Computed values

Crystal & Space group & System & experiment & Theory & Remark & Result \\
\hline
CdHgSeTe & R3m & (11-20) surface, 4.5 Å film & - & DFT-PBEsol & - & ⟨dNN⟩ 2.620 Å; separation of the film's two opposite outermost atomic planes 2.945 Å; smallest interatomic separation 2.572 Å \\
epsilon-Cu₃Sn(1 0 0) surface & Pmmn, #59 & 8.5 Å film & - & DFT-PBEsol & - & ⟨dNN⟩ 2.601 Å; separation of the film's two opposite outermost atomic planes 6.794 Å; smallest interatomic separation 2.557 Å \\
Cd2HgS3 & Cm & Sb substituting for S (next to 2 Cd and 2 Hg), 1 in 15 & - & DFT-PBE & doubtful & total spin magnetic moment of the cell 0.001 μB; maximum site-projected spin moment 0.000 μB \\
MoRu₃ & P6₃/mmc, #194 & - & - & DFT (LDA) & - & near-Fermi-level density of states (DOS, window half-width ≈ 0.4 eV) 0.939 states/eV per atom \\
β-ZrNCl & - & 2D sheet, 1 layer & - & DFT (LDA) & - & electron effective mass 0.58 mₑ \\
PdNiSi₂(1 0 0) surface & Pmn2₁, #31 & 6.8 Å film & - & DFT-PBEsol & - & ⟨dNN⟩ 2.285 Å; separation of the film's two opposite outermost atomic planes 5.004 Å; smallest interatomic separation 2.214 Å \\
ilmenite-type ZnTiO₃(0001) surface & R3̄, #148 & 18.8 Å film & - & DFT-PBE & - & E_vac − E_CBM 3.27 eV \\
IrPt(0 1 0) surface & Pmmn, #59 & 11.6 Å film & - & DFT (r2SCAN) & - & calculated bandgap 0.00 eV \\
SnSi₅C₆ & Cm, #8 & - & - & DFT-PBEsol & - & isotropic shear modulus μ (Hill approximation) 159.0 GPa; Young's modulus (Voigt–Reuss–Hill average) 378.6 GPa; VRH Poisson's ratio 0.190; empirical-model Hv 24.01 GPa \\
HfMoSi & Pnma & (001) surface, 8.1 Å film & - & DFT-PBEsol & - & electron work function 4.37 eV \\
alpha-Zr(0001) surface & P6₃/mmc, #194 & 10.2 Å film & bulk Zr (hexagonal, P63/mmc): band gap = 0 eV (a metal, no gap) & DFT (LDA) & - & calculated bandgap 0.00 eV \\
In3NPAs & P3m1 & (11-20) surface, 4.0 Å film & - & DFT-PBE & - & E_vac − E_CBM 3.86 eV \\
IrO2 & P42/mnm & (001) surface, 4.7 Å film & - & WC & - & electron work function 4.84 eV \\
white tin (Sn) & - & - & a = 5.82, c = 3.17 Å (white tin, 298 K), density = 7290 kg/m³ (β (white), 293 K) & DFT-PBE & - & cell length a 5.925 Å; unit-cell parameter c 3.225 Å; density 6.966 g/cc; ⟨dNN⟩ 3.070 Å; smallest interatomic separation 3.070 Å \\
ZrSnS₄ & C2/m, #12 & 2D sheet, 1 layer & - & LAK & - & IP 7.06 eV \\
AlIn3BP5 & Cm & - & - & DFT (r2SCAN) & - & mean atomic volume 21.3 Å3/atom \\
MgZn₂SeTe₂(0 1 0) surface & Imm2, #44 & 6.4 Å film & - & DFT-PBE & - & E_vac − E_CBM 3.70 eV \\
In₄Te₂SeS & Cm, #8 & - & - & PET-MAD-S 1.6+D3(BJ) (machine-learned potential) & - & isotropic shear modulus μ (Hill approximation) 14.88 GPa; Young's modulus (Voigt–Reuss–Hill average) 37.91 GPa; VRH Poisson's ratio 0.273 \\
Ti₅NbN₆(1 0 0) surface & C2/m, #12 & 9.0 Å film & - & DFT-PBE & - & calculated bandgap 0.00 eV \\
GaSe & C2/m, #12 & 2D sheet, 1 layer & - & r2SCAN+D3(BJ) & - & hole conductivity effective mass (directional harmonic mean) 0.889 mₑ \\
In₃GaN₄ & P3m1, #156 & - & - & hybrid DFT (HSE06) & - & calculated largest energy gap near the Fermi level 0.839 eV; calculated E_gap (HOMO-LUMO) 0.839 eV \\
Ni₂GeSi(0 1 0) surface & P2₁/m, #11 & 6.8 Å film & - & DFT-PBEsol & - & near-Fermi-level density of states (DOS, window half-width ≈ 0.2 eV) 0.446 states/eV per atom \\
W3Mo5N8 & Cm & neutral N vacancy (site 3 of 6), 32-atom cell, from the pure elements & - & DFT-PBE & - & defect formation energy 1.55 eV \\
zinc blende AlAs(1 1 0) surface & - & 10.0 Å film & AlAs (F-43m): electron affinity = 3.5 eV (approximate value) & RPBE & - & E_vac − E_CBM 4.47 eV \\